First-principles data

| Formula | Space group | Theory | Remark | Formation enthalpy [eV/atom] |
|---|---|---|---|---|
| TaVB4 | P6/mmm, no. 191 | rVV10 | - | -0.62 |
| MgHg7SSe7 | P3m1, no. 156 | WC | doubtful: it includes the strain energy of another functional's geometry | -0.39 |
| Ca4SbAs | P4/mmm | AM05 | - | -0.78 |
| W2IrRu | Cmmm, no. 65 | RPA@r2SCAN | - | -0.12 |
| B5P2As2Sb | Imm2 | DFT-r2SCAN | - | -0.11 |
| Ba2Lu2O5 | P4/mmm, no. 123 | DFT-PBEsol | - | -3.13 |
| Zn5CdS2Se4 | P1, no. 1 | MACE-MPA-0 (machine-learned potential) | - | -0.73 |
| Au2Al2Se3Te | C2, no. 5 | SevenNet-0+D3(BJ) (machine-learned potential) | doubtful: it relaxed to a cell whose proportions differ from the given one's by over 8% | -0.40 |